DFT results

crystal; symmetry; case; functional; remark; result
beta′-Cu4Ti; -; (100) slab, slab thickness = 5.8 Å; GGA-PBEsol; -; work function 4.6 eV
hexagonal Ni6ScP4; #187; -; mTASK; -; D(E) averaged from about 0.4 eV below to about 0.4 eV above EF 0.451 states/eV per atom
Ni8ZnSi2; Immm; (010) surface, 9.3 Å film; r²SCAN+rVV10; -; work function 5.0 eV
Rh3CuAl4; Pmmm; -; r²SCAN; -; D(E) averaged from about 0.4 eV below to about 0.4 eV above EF 0.347 states/eV per atom
MgMnBi2S4Br2; C2/m; (110) surface, 11.1 Å film; GGA-PBEsol; not the ground state; surface energy σ 0.4 J/m^2
YAl6; P4/nbm; neutral Y interstitial, 28-atom cell, Al-rich; r²SCAN; -; energy of formation 0.5 eV
hexagonal Cu4Hf3Si2; #189; -; HSE; doubtful: it includes the strain energy of another functional's geometry; enthalpy of formation -0.5 eV per atom
Hf2ZrN2; R3m; neutral Hf vacancy (site 2 of 2), 35-atom cell; HSE; doubtful: the average over energy may be far from the value at the Fermi level itself, and can even change the other way; D(E) averaged from about 0.4 eV below to about 0.4 eV above EF 0.367 states/eV per atom
BaPdAg2In4; R-3m; (10-10) surface, 6.7 Å film; PET-MAD-S 1.6 (machine-learned potential); -; surface energy σ 0.8 J/m^2
NiTa2O6; P42/mnm; Sc substituting for Ni, 1 in 4; r²SCAN; -; "cell length a 4.749 Å; c lattice constant 9.158 Å; average nearest-neighbor distance at the 6-coordinate dopant site 2.103 Å; per-atom volume change ΔV/V0 1.399 %"
MgAgAs-type PtLuSb; -; arsenic-on-antimony substitution, substitution level 1/8; r²SCAN; -; "cell length a 6.473 Å; average nearest-neighbor distance at the 4-coordinate dopant site 2.802 Å; per-atom volume change ΔV/V0 -0.895 %"
orthorhombic Nb2TaB4; #71; -; r²SCAN; -; "cell length a 3.140 Å; lattice constant b 3.296 Å; c lattice constant 14.08 Å; density ρ 9.347 g/cm^3; mean nearest-neighbour distance 2.067 Å; average distance between Ta and its 12 nearest neighbours 2.460 Å"